[harmonic transition-state theory on r2SCAN+rVV10//rev-vdW-DF2] surface reaction Al(CH3)3(ads) + MoO2Br2(ads) → Al(CH3)3Br(ads) + MoO2Br(ads) on Mo(111) (remark: the same calculation in rev-vdW-DF2 missed its lab check on barriers; close to its periodic image, so may depend on the cell's size; a much lower path may exist; only an estimate, as no saddle converged; further bonds break past the saddle): log10 k_fwd (s⁻¹ per site, unit coverages) at 200 °C = -15.2, log10 k_fwd (s⁻¹ per site, unit coverages) at 300 °C = -10.3, log10 k_fwd (s⁻¹ per site, unit coverages) at 400 °C = -6.9, log10 of the reverse rate coefficient in s⁻¹ per surface site at 300 °C, for unit coverages of the reacting species = 3.2